Simulation summary

tetragonal MgHfO₃ (space group P4mm, No. 99)
functional: PBE0
calculated bandgap: 4.2 eV

tetragonal SrNiGa₃ (space group I4mm, No. 107)
functional: PBEsol+DMFT
largest long-lived d-shell local moment in the paramagnetic state: 0.058 Bohr magnetons
largest unscreened (instantaneous) d-shell local moment: 0.965 Bohr magnetons
effective mass enhancement: 1.104

monoclinic CrIr₂Te₄ (space group C2/m, No. 12)
functional: PET-OMat-S (machine-learned potential)
remark: without LO-TO splitting
highest phonon wavenumber at q = 0 (without LO–TO splitting): 206 cm⁻¹

ZnAsP (space group P3m1)
functional: LDA
remark: without LO-TO splitting
highest phonon wavenumber at q = 0 (without LO–TO splitting): 285 cm⁻¹

double perovskite Sr2AlTaO6 (space group Fm-3m), +0.5% biaxial strain in the (110) plane
functional: PBEsol
median energy of optical transitions: 8.637 eV
E_strain: 0.604 meV/atom
avg. in-plane stress (+ = tension): 1.864 GPa

tetragonal Ta₂MnPd₉ (space group I4/mmm, No. 139), +2.4% uniaxial strain parallel to [100]
functional: r2SCAN+rVV10
remark: not the ground state
D(E) averaged from about 0.4 eV below to about 0.4 eV above EF: 0.491 states/eV per atom
spin polarisation near the Fermi level: 6.90 %
largest local magnetic moment (spin contribution): 4.431 Bohr magnetons

tetragonal CdSn₄Se₅ (space group I4/m, No. 87)
functional: r²SCAN
cell length a: 9.425 angstrom
length of lattice vector c: 5.994 angstrom
density ρ: 6.126 g/cc
mean nearest-neighbor separation: 2.882 angstrom
distance from cadmium to the closest atom in its first coordination shell: 2.854 angstrom
longest center-to-vertex distance in the Cd coordination polyhedron: 2.997 angstrom

orthorhombic Bi₂SO₆ (space group Cmce, No. 64)
functional: r²SCAN
heat of formation: -1.0 eV per atom

rhombohedral MgCoZn₂O₆ (space group R3, No. 146), pressurized to 5 GPa
functional: PBEsol
largest local magnetic moment (spin contribution): 1.111 Bohr magnetons

monoclinic Ba₂MnB₂O₆ (space group C2/m, No. 12), ferromagnetic (010) planes stacked antiferromagnetically
functional: HSE06
remark: doubtful: it includes the strain energy of another functional's geometry
energy referenced to the solution from a ferromagnetic initial guess: -2.21 meV per Mn atom

tetragonal HgZnSeTe (space group P4̄m2, No. 115)
functional: Stillinger-Weber (force field)
lowest optical phonon frequency at Γ (imaginary shown as negative): 38.72 cm⁻¹

monoclinic TlSeO₂F (space group P2₁/m, No. 11)
functional: r²SCAN
calculated Eg (direct): 3.167 eV

tetragonal Ca₅Au₄Ga (space group P4/mmm, No. 123), in the unit cell of Ca₅Au₄Mg
functional: r²SCAN
calculated bandgap: 0.0 eV

rhombohedral BaAl₂ZrO₆ (space group R32, No. 155), pressurized to 6 GPa
functional: r²SCAN
change in cell volume: -3.083 %

monoclinic Na₂Sb₂SeS₃ (space group C2/m, No. 12)
functional: PET-OMAD-S (machine-learned potential)
heat of formation: -0.7 eV per atom

Ti2PdCuGa4 (space group Amm2)
functional: MGGAC
D(E) averaged from about 0.2 eV below to about 0.2 eV above EF: 0.511 states/eV per atom

monoclinic IrSnTe₄ (space group C2, No. 5)
functional: PBEsol
average volume per atom: 27 Å3/atom

trigonal TiCo₂IrSi₅ (space group P3m1, No. 156)
functional: HSE06
D(E) averaged from about 0.2 eV below to about 0.2 eV above EF: 0.339 states/eV per atom

rhombohedral Al₃PO₇ (space group R3m, No. 160)
functional: G0W0+BSE
binding energy of the first direct exciton: 0.779 eV
refractive index at 589 nm including excitonic effects: 1.618

monoclinic C₆H₆BFO₂ (space group P2₁/c, No. 14), +2% biaxial strain parallel to (010)
functional: r²SCAN
remark: doubtful
hole effective mass (harmonic mean over directions): 3.879 m0

tetragonal Sc₂LiCu₂ (space group I4/mmm, No. 139)
functional: r²SCAN
average volume per atom: 18 Å3/atom

ilmenite CdSnO₃, -2.4% uniaxial strain parallel to [11̄00]
functional: HSE06
calculated bandgap: 2.9 eV
lab value: unstrained CdSnO3 (ilmenite, R-3): band gap 3.07 eV

Tl2BaCd2Se4 (space group C2/m)
functional: HSE06
calculated Eg (direct): 2.281 eV

GeIBr2 (space group C2/m), at 3 GPa
functional: evGW0@r2SCAN
calculated bandgap: 4.2 eV